## Ag [Fm$\bar{3}$m], antimony at a substitutional site
r²SCAN results
point-defect relaxation volume from a 216-site supercell calculation: 8.9 Å3
shortest defect–Ag distance: 2.96 Å
net atomic charge of the Sb defect atom from Bader analysis: 0.02 e

## CuAl [C2/m], missing copper atom, 2-fold Wyckoff position with site symmetry 2/m, cell angle β = 125°
r²SCAN results
point-defect relaxation volume from a 100-site supercell calculation: -4.8 Å3

## bixbyite In$_{2}$O$_{3}$, hydrogen interstitial, lowest formation energy configuration for each q
HSE06 results
remark: not checked against measurements
Ω$_{rel}$ for q = +1 with E$_{F}$ at the valence-band maximum: 3.6 Å3
charge-state +1 relaxation volume, Fermi level pinned to the conduction band edge: 9.6 Å3
biaxial strain coefficient of the defect formation energy ((001) plane, tensile positive), lowest value over all orientations, charge state +1, Fermi energy at the valence-band edge: -55 meV/%
maximum dE_f/dε over defect orientations for biaxial tensile strain in the (001) plane, q = +1, E$_{F}$ at the VBM: -12 meV/%
lowest slope of formation energy vs. tensile strain among defect orientations, uniaxial stress along [110], charge +1, Fermi level at the valence band maximum: -21 meV/%
formation energy change per unit tensile strain under [110] uniaxial stress, highest value over orientations, q = +1, E$_{F}$ at the valence band maximum: 0 meV/%

## InGaZnO4 [P2/m], interstitial As, with its cations ordered, in the lowest form on its migration path
HSE06 results
remark: a rival form or path lies close; not checked against measurements
Ω$_{rel}$ for q = +3 with E$_{F}$ at the valence-band maximum: 31.6 Å3
charge-state +3 relaxation volume, Fermi level pinned to the conduction band edge: 42.7 Å3

## cubic Y2O3 [Ia-3], interstitial O next to interstitial O, in its lowest form at each charge
HSE06 results
remark: the pair may not be bound; not checked against measurements
Ω$_{rel}$ for q = +2 with E$_{F}$ at the valence-band maximum: 19.7 Å3
charge-state +2 relaxation volume, Fermi level pinned to the conduction band edge: 29.0 Å3

## rock salt TiC, helium interstitial, in the lowest-energy configuration along its migration path
RPBE results
remark: not checked against measurements
relaxation volume ΔV$_{rel}$: 6.8 Å3

## monoclinic Ga$_{2}$O$_{3}$, manganese interstitial, in the lowest-energy configuration along its migration path
PBEsol results
remark: a rival form or path lies close; not checked against measurements
Ω$_{rel}$ for q = +3 with E$_{F}$ at the valence-band maximum: 16.1 Å3
charge-state +3 relaxation volume, Fermi level pinned to the conduction band edge: 38.0 Å3

## zinc-blende ZnS [F-43m], vacancy of S next to interstitial H, in its lowest form at each charge
DD-r2SCAN results
remark: not checked against measurements
Ω$_{rel}$ for q = -1 with E$_{F}$ at the valence-band maximum: -11.9 Å3
charge-state -1 relaxation volume, Fermi level pinned to the conduction band edge: -21.7 Å3
biaxial strain coefficient of the defect formation energy ((001) plane, tensile positive), lowest value over all orientations, charge state -1, Fermi energy at the valence-band edge: -4 meV/%
maximum dE_f/dε over defect orientations for biaxial tensile strain in the (001) plane, q = -1, E$_{F}$ at the VBM: 151 meV/%
lowest slope of formation energy vs. tensile strain among defect orientations, uniaxial stress along [110], charge -1, Fermi level at the valence band maximum: -2 meV/%
formation energy change per unit tensile strain under [110] uniaxial stress, highest value over orientations, q = -1, E$_{F}$ at the valence band maximum: 79 meV/%